First-principles data

Crystal	Symmetry	Theory	Cell volume per atom [Å3/atom]
half-Heusler MgPtSb	F$\bar{4}$3m	r2SCAN-L	21.0